DFT results

| Compound | Space group | Functional | net magnetization [Bohr magnetons per atom] |
|---|---|---|---|
| Nb4N5 | P-6m2 | r2SCAN meta-GGA | 0.0 |
| Si3O6S | P21 | r2SCAN meta-GGA | 0.0 |
| Sc3WN5 (scandium tungsten nitride) | R-3 | r2SCAN meta-GGA | 0.0 |
| La-Pd compound La2Pd | Pnma | r2SCAN meta-GGA | 0.0 |
| K2NbO3F | I4mm | HSE06 hybrid DFT | 0.0 |
| Ca3V2O8 (calcium vanadium oxide) | C2/m | r²SCAN+U | 0.0 |
| KCuSc2Se4 (potassium copper scandium selenide) | Cmcm | r²SCAN+rVV10 | 0.0 |
| MnSnO4 | Pbcn | r²SCAN+rVV10 | 0.0 |
| Fe2CoRhPd | I4mm | r2SCAN meta-GGA | 1.9 |
| ZnCl2 (zinc chloride) | P-3m1 | r²SCAN+rVV10 | 0.0 |
| Ti3O3N2 | C2/m | HSE06 hybrid DFT | 0.0 |
| In7Te8Cl5 | P1 | r²SCAN+rVV10 | 0.0 |
| Li-Au-Al compound LiAuAl2 | Fm-3m | r2SCAN meta-GGA | 0.0 |
| Li2Ni31O32 (lithium nickel oxide) | R-3m | r2SCAN meta-GGA | 0.0 |
| MgInI3 (magnesium indium iodide) | R-3 | HSE06+D3 | 0.0 |
| K2NiF4-type Ca2GeO4 | - | r2SCAN meta-GGA | 0.0 |
| Ta-Re-Al compound Ta2ReAl3 | P63/mmc | r2SCAN meta-GGA | 0.0 |
| LiCa2IO6 | R-3 | r2SCAN meta-GGA | 0.0 |
| V2O5·3H2O | P1 | r²SCAN+rVV10 | 0.0 |
| Sc7WN9 (scandium tungsten nitride) | P312 | r2SCAN meta-GGA | 0.0 |
| VCoAs (vanadium cobalt arsenide) | F-43m | r2SCAN meta-GGA | 0.3 |
| Ag12Mo4O17 (silver molybdenum oxide) | P2/m | r²SCAN+U | 0.0 |
| Na2Si4O9 | Ccc2 | r²SCAN+rVV10 | 0.0 |
| Y4Ni2GaGe4 (yttrium nickel gallium germanide) | C2/m | r2SCAN meta-GGA | 0.0 |
| BaMg2O3 (barium magnesium oxide) | Immm | r2SCAN meta-GGA | 0.0 |
| HgCd3Zn2Te2Se4 | P-4m2 | r²SCAN+rVV10 | 0.0 |
| Cs6Ag3BiTa2Te12 | Fddd | r²SCAN+rVV10 | 0.0 |
| Mg3Si6As8 | R-3m | LAK | 0.0 |
| NH4CuAl2(NH3)F8 | P1 | r2SCAN meta-GGA | 0.0 |
| ZnWO4 (zinc tungsten oxide) | P-43m | HSE06 hybrid DFT | 0.0 |
| CaGe2O5 | Cmce | r2SCAN meta-GGA | 0.0 |
| SrSc5As5S | P4/mmm | r2SCAN meta-GGA | 0.0 |